Calculated properties

formula  case  functional  remark  ⟨l⟩ along the easiest endless path [Å]
excess carbon atom in a-Ta4N  average over structural realizations  r²SCAN on a learned potential's geometries  a learned potential made the glass  1.6